Simulation summary

r²SCAN predicts that an O atom (neighbours Ga at 1.84 Å (which has 3 O), In at 2.12 Å (5 O), In at 2.13 Å (6 O); 2.94 Å from the defect) at an O vacancy (charge 0; the missing O was bonded to 2 Ga and 1 Zn; nearest metals Zn at 1.3 Å, Ga at 1.6 Å, Ga at 1.7 Å, Ga at 3.5 Å and In at 3.8 Å) in reduced-density amorphous InGaZnO₄ (ρ = 4.75 g cm⁻³) (remark: such values missed their lab check; a learned potential made the glass) has a quadrupole coupling C_Q of ¹⁷O of 4.94 MHz and a field-gradient asymmetry η of 0.46.

rev-vdW-DF2 predicts that the band of the twist of SiH2 bonded to two O (one mode per cell) at the reacting site after the step O-SiH3* + H2O → O-SiH2(OH)* + H2 (earlier: SiH3(NiPr2) binds at O-H and loses NiPr2 as HNiPr2) on Q³ α-cristobalite SiO₂(101) surface (4.9 SiOH nm⁻²) (A_cell = 1.6 nm²) (remark: such values missed their lab check in r2SCAN+rVV10; the product may have lower forms) has a harmonic wavenumber of 748 cm-1.

DD-r2SCAN gives the N-H pair (N(O)–Hᵢ) in Hf1 O2 (Pca2₁) (lowest formation energy configuration for each q) (remark: not checked against measurements) a relaxation volume (charge +2, Fermi level at the valence band top) of 6.5 Å³, a relaxation volume (charge +2, Fermi level at the conduction band bottom) of 10.1 Å³, a slope of the formation energy with tensile biaxial strain in the (001) plane (charge +2, Fermi level at the valence band top) of -98 meV/% and a slope of the formation energy with tensile strain under uniaxial stress along [100] (charge +2, Fermi level at the valence band top) of -24 meV/%.

vdW-DF2 predicts that O₃ on H-precovered Ru(0001) at one monolayer, H in fcc hollows (not dissociated, surface concentration 0.99E14 cm-2) (remark: not checked against measurements; at best metastable, as a reacted form is lower in r2SCAN+rVV10; a bond of the surface opens) has an adsorption energy (negative if bound) of -1.33 eV.

r2SCAN+rVV10 predicts that the reaction SbH3(g) → SbH2* + H* (dissociative adsorption) at neighbouring atoms of two dimers in one row (bare Si and bare Si) on clean Si(001) 2×1 (lateral cell area of 2.36 nm²) (remark: this method missed its lab check on barriers; a state with two lone dangling bonds may have a lower, spin-polarized form) has an activation barrier (from the adsorbed state) of 0.08 eV, a transition-state energy (relative to the separated reactants) of -0.58 eV and a reverse barrier of 1.95 eV.